{"formula": "monoclinic Tl₂Cu₂NpS₄", "sg": "C2/m", "xc": "r²SCAN", "1D u_rms(Tl) at 0 K [Å]": 0.048, "1D u_rms(Cu) at 0 K [Å]": 0.053, "1D u_rms(Np) at 0 K [Å]": 0.031, "1D u_rms(S) at 0 K [Å]": 0.053}
{"formula": "tetragonal MgNiO₂", "sg": "P4/mmm", "xc": "r2SCAN+U", "1D u_rms(Mg) at 0 K [Å]": 0.047, "1D u_rms(Ni) at 0 K [Å]": 0.037, "1D u_rms(O) at 0 K [Å]": 0.051}
{"formula": "K2PtAs2", "sg": "Cmcm", "xc": "r2SCAN+rVV10", "1D u_rms(K) at 0 K [Å]": 0.067, "1D u_rms(Pt) at 0 K [Å]": 0.041, "1D u_rms(As) at 0 K [Å]": 0.048}
{"formula": "orthorhombic PrScO₃", "xc": "r²SCAN", "1D u_rms(Pr) at 0 K [Å]": 0.033, "1D u_rms(Sc) at 0 K [Å]": 0.039, "1D u_rms(O) at 0 K [Å]": 0.057}
{"formula": "half-Heusler ZrNiSn", "sg": "F4̄3m", "xc": "r²SCAN", "1D u_rms(Zr) at 0 K [Å]": 0.034, "1D u_rms(Ni) at 0 K [Å]": 0.039, "1D u_rms(Sn) at 0 K [Å]": 0.033}
{"formula": "tetragonal Al₂TeSe₂", "sg": "I4₁md", "xc": "r2SCAN+rVV10", "1D u_rms(Al) at 0 K [Å]": 0.054, "1D u_rms(Te) at 0 K [Å]": 0.047, "1D u_rms(Se) at 0 K [Å]": 0.045}
{"formula": "orthorhombic Ca₃CrN₃", "sg": "Cmcm", "xc": "r²SCAN", "1D u_rms(Ca) at 0 K [Å]": 0.047, "1D u_rms(Cr) at 0 K [Å]": 0.038, "1D u_rms(N) at 0 K [Å]": 0.059}
{"formula": "orthorhombic Sr₃Al₂N₄", "sg": "Pnna", "xc": "r²SCAN", "1D u_rms(Sr) at 0 K [Å]": 0.041, "1D u_rms(Al) at 0 K [Å]": 0.044, "1D u_rms(N) at 0 K [Å]": 0.059}
{"formula": "orthorhombic Ba₂Cu₂O₅", "sg": "Pna2₁", "xc": "r²SCAN", "1D u_rms(Ba) at 0 K [Å]": 0.040, "1D u_rms(Cu) at 0 K [Å]": 0.041, "1D u_rms(O) at 0 K [Å]": 0.062}
{"formula": "trigonal Sr₃Cu₂Zn₂As₄", "sg": "P3̄m1", "xc": "r²SCAN", "1D u_rms(Sr) at 0 K [Å]": 0.042, "1D u_rms(Cu) at 0 K [Å]": 0.047, "1D u_rms(Zn) at 0 K [Å]": 0.048, "1D u_rms(As) at 0 K [Å]": 0.042}
{"formula": "monoclinic La(CN₂)Cl", "sg": "P2₁/m", "xc": "r²SCAN", "1D u_rms(La) at 0 K [Å]": 0.035, "1D u_rms(C) at 0 K [Å]": 0.057, "1D u_rms(N) at 0 K [Å]": 0.062, "1D u_rms(Cl) at 0 K [Å]": 0.055}
{"formula": "CaGeSeO6", "sg": "P-31c", "xc": "r²SCAN", "1D u_rms(Ca) at 0 K [Å]": 0.048, "1D u_rms(Ge) at 0 K [Å]": 0.034, "1D u_rms(Se) at 0 K [Å]": 0.031, "1D u_rms(O) at 0 K [Å]": 0.052}
{"formula": "rhombohedral NaMg₃Al₆Si₆O₁₈(BO₃)₃(OH)₄", "sg": "R3m", "xc": "r²SCAN", "1D u_rms(O) at 0 K [Å]": 0.053}
{"formula": "orthorhombic Fe₄O₅", "sg": "Cmcm", "xc": "r2SCAN+U", "1D u_rms(Fe) at 0 K [Å]": 0.041, "1D u_rms(O) at 0 K [Å]": 0.055}
{"formula": "B2 RbF", "xc": "r²SCAN", "1D u_rms(Rb) at 0 K [Å]": 0.052, "1D u_rms(F) at 0 K [Å]": 0.076}
{"formula": "CaCuO2", "sg": "P4/mmm", "xc": "r²SCAN", "1D u_rms(Ca) at 0 K [Å]": 0.047, "1D u_rms(Cu) at 0 K [Å]": 0.039, "1D u_rms(O) at 0 K [Å]": 0.060}
{"formula": "monoclinic Cs₂U₂O₇", "sg": "C2/m", "xc": "r²SCAN", "1D u_rms(Cs) at 0 K [Å]": 0.049, "1D u_rms(U) at 0 K [Å]": 0.029, "1D u_rms(O) at 0 K [Å]": 0.068}
{"formula": "rhombohedral CuAlP₂S₆", "sg": "R3", "xc": "r2SCAN+rVV10", "1D u_rms(Cu) at 0 K [Å]": 0.055, "1D u_rms(Al) at 0 K [Å]": 0.056, "1D u_rms(P) at 0 K [Å]": 0.046, "1D u_rms(S) at 0 K [Å]": 0.053}
{"formula": "alpha-Cs₃Sb₂Cl₉", "sg": "P3̄m1", "xc": "r2SCAN+rVV10", "1D u_rms(Cs) at 0 K [Å]": 0.056, "1D u_rms(Sb) at 0 K [Å]": 0.043, "1D u_rms(Cl) at 0 K [Å]": 0.073}
{"formula": "trigonal SrCaAg₂As₂", "sg": "P3̄m1", "xc": "r²SCAN", "1D u_rms(Sr) at 0 K [Å]": 0.045, "1D u_rms(Ca) at 0 K [Å]": 0.056, "1D u_rms(Ag) at 0 K [Å]": 0.046, "1D u_rms(As) at 0 K [Å]": 0.046}
{"formula": "orthorhombic BaTa₂O₆", "sg": "Pbam", "xc": "r²SCAN", "1D u_rms(Ba) at 0 K [Å]": 0.040, "1D u_rms(Ta) at 0 K [Å]": 0.027, "1D u_rms(O) at 0 K [Å]": 0.057}
{"formula": "orthorhombic KBi₂CuS₄", "sg": "Cmc2₁", "xc": "r²SCAN", "1D u_rms(K) at 0 K [Å]": 0.067, "1D u_rms(Bi) at 0 K [Å]": 0.038, "1D u_rms(Cu) at 0 K [Å]": 0.059, "1D u_rms(S) at 0 K [Å]": 0.058}
{"formula": "cubic Gd₃AlO", "sg": "Pm3̄m", "xc": "r²SCAN", "1D u_rms(Gd) at 0 K [Å]": 0.035, "1D u_rms(Al) at 0 K [Å]": 0.058, "1D u_rms(O) at 0 K [Å]": 0.055}
{"formula": "BaRh(PO4)2", "sg": "C2/m", "xc": "r²SCAN", "1D u_rms(Ba) at 0 K [Å]": 0.041, "1D u_rms(Rh) at 0 K [Å]": 0.031, "1D u_rms(P) at 0 K [Å]": 0.040, "1D u_rms(O) at 0 K [Å]": 0.059}
{"formula": "Ba4GaSbO8", "sg": "Cmmm", "xc": "r²SCAN", "1D u_rms(Ba) at 0 K [Å]": 0.035, "1D u_rms(Ga) at 0 K [Å]": 0.039, "1D u_rms(Sb) at 0 K [Å]": 0.029, "1D u_rms(O) at 0 K [Å]": 0.060}
{"formula": "MnCu3", "sg": "Pm-3m", "xc": "r²SCAN", "1D u_rms(Mn) at 0 K [Å]": 0.043, "1D u_rms(Cu) at 0 K [Å]": 0.044}
{"formula": "cubic Lu₃Ni₆Si₂", "sg": "Im3̄m", "xc": "r²SCAN", "1D u_rms(Lu) at 0 K [Å]": 0.031, "1D u_rms(Ni) at 0 K [Å]": 0.041, "1D u_rms(Si) at 0 K [Å]": 0.048}
{"formula": "hexagonal La₃WO₆(BO₃)", "sg": "P6₃", "xc": "r²SCAN", "1D u_rms(La) at 0 K [Å]": 0.033, "1D u_rms(W) at 0 K [Å]": 0.028, "1D u_rms(B) at 0 K [Å]": 0.053, "1D u_rms(O) at 0 K [Å]": 0.060}
{"formula": "trigonal YScIrO₆", "sg": "P3̄1c", "xc": "r²SCAN", "1D u_rms(Y) at 0 K [Å]": 0.037, "1D u_rms(Sc) at 0 K [Å]": 0.043, "1D u_rms(Ir) at 0 K [Å]": 0.027, "1D u_rms(O) at 0 K [Å]": 0.056}
{"formula": "RbSeH", "sg": "P21/m", "xc": "r2SCAN+rVV10", "1D u_rms(Rb) at 0 K [Å]": 0.059, "1D u_rms(H) at 0 K [Å]": 0.200, "1D u_rms(Se) at 0 K [Å]": 0.060}
{"formula": "NdBO3", "sg": "Pnma", "xc": "r²SCAN", "1D u_rms(Nd) at 0 K [Å]": 0.032, "1D u_rms(B) at 0 K [Å]": 0.052, "1D u_rms(O) at 0 K [Å]": 0.058}
{"formula": "orthorhombic BaB₄S₇", "sg": "Pmn2₁", "xc": "r²SCAN", "1D u_rms(Ba) at 0 K [Å]": 0.040, "1D u_rms(B) at 0 K [Å]": 0.057, "1D u_rms(S) at 0 K [Å]": 0.047}